{"compound": "PuBr3-type neodymium bromide", "system": "atomically thin sheet, 2-layer slab", "method": "r²SCAN+D3(BJ)", "remark": "doubtful: the reference from which the result counts may be unsound", "energy of cleavage [J/m2]": 0.2}
{"compound": "Ga2SeS", "space_group": "Pm", "system": "atomically thin sheet, 1 monolayer", "method": "r²SCAN+D3(BJ)", "energy of cleavage [J/m2]": 0.3}
{"compound": "YHBrI", "space_group": "P63mc", "system": "atomically thin sheet, 4-layer slab", "method": "r²SCAN+D3(BJ)", "energy of cleavage [J/m2]": 0.3}